Simulation summary

## GaSi₃Zr₂ (Amm2, no. 38)
r²SCAN results
density: 5.46 g/cm³
energy above competing phases: 16 meV/atom
cohesive energy: 5.35 eV/atom
states at Fermi level: 0.24 per eV per atom

## SiTe₃Y (P2₁/c, no. 14)
r2SCAN+rVV10 results
density: 5.50 g/cm³
energy above competing phases: 41 meV/atom
cohesive energy: 4.21 eV/atom